DFT results

Compound & Space group & experiment & Functional & Result \\
\hline
Al54PN53 & R3 & - & DFT (r2SCAN) & V/N 10.6 Å3/atom \\
BiSc$_3$Te$_2$ & Cmcm & - & r2SCAN+rVV10 & ΔE$_f$ -1.21 eV atom⁻¹ \\
rocksalt rubidium chloride & Fm$\bar{3}$m & band gap 8.2 eV (NaCl type) & r2SCAN+rVV10 & calculated E$_g$ 5.53 eV \\
Zr$_4$Cu$_3$(001) surface & I4/mmm & - & DFT (r2SCAN) & specific surface energy 1.81 J m⁻² \\